First-principles data

We ran r2SCAN on Nb6IrAl (Pm-3, No. 200) and found that its E_f is -0.39 eV per atom.
We ran MACE-MPA-0 (machine-learned potential) on MgCdSn2O6 (Pm, No. 6) and found that its E_f is -1.85 eV per atom.